Simulation summary

According to PBEsol+DMFT, intermetallic Pt4AgPdPb2 (I4/mmm) has a maximum long-time d-shell magnetic moment in the paramagnetic phase of 0.040 μB, a largest instantaneous d-shell magnetic moment of 0.711 μB and a m*/m_band of 1.014.
According to PBEsol+DMFT, intermetallic MnRh5Ni2 (I4/mmm) has a maximum long-time d-shell magnetic moment in the paramagnetic phase of 3.420 μB and a largest instantaneous d-shell magnetic moment of 3.644 μB.
According to PBEsol+DMFT, Zr2MnNi2 (Immm) has a maximum long-time d-shell magnetic moment in the paramagnetic phase of 3.126 μB and a largest instantaneous d-shell magnetic moment of 3.373 μB.
According to PBEsol+DMFT, CoCuInSb (cobalt copper indium antimonide) (P2/m) (uniaxial strain ε = +1.6% along [010]) has a maximum long-time d-shell magnetic moment in the paramagnetic phase of 0.244 μB, a largest instantaneous d-shell magnetic moment of 1.419 μB and a m*/m_band of 1.337.
According to PBEsol+DMFT, intermetallic Rh3Ni7 (C2/m) (biaxially strained by -2% in the (100) plane) has a maximum long-time d-shell magnetic moment in the paramagnetic phase of 0.244 μB, a largest instantaneous d-shell magnetic moment of 1.247 μB and a m*/m_band of 1.712.
According to PBEsol+DMFT, intermetallic Pd4Ag3Al (I4/mmm) has a maximum long-time d-shell magnetic moment in the paramagnetic phase of 0.005 μB, a largest instantaneous d-shell magnetic moment of 0.615 μB and a m*/m_band of 1.014.
According to PBEsol+DMFT, MnNiO8S2 (P-3m1) has a maximum long-time d-shell magnetic moment in the paramagnetic phase of 4.902 μB and a largest instantaneous d-shell magnetic moment of 4.912 μB.
According to PBEsol+DMFT, intermetallic MnFe3Co3Pt (P4mm) (biaxially strained by -1% in the (001) plane) (remark: not the ground state) has a maximum long-time d-shell magnetic moment in the paramagnetic phase of 3.185 μB and a largest instantaneous d-shell magnetic moment of 3.442 μB.